Simulation summary

Formula, System, Functional, Remark, Stable charge with the Fermi level at the VBM of In0.5Ga0.5As [e], Stable charge with the Fermi level at the CBM of In0.5Ga0.5As [e]
As vacancy near where Al2O3 meets the cation-terminated (001) face of In0.5Ga0.5As, "2.0 Å into In0.5Ga0.5As from interface 1 (cation-terminated top (001) face of In0.5Ga0.5As, in contact with Al2O3)", TASK, one site in one model; shallow levels aren't counted; includes a wider rearrangement of the stack, 1, -1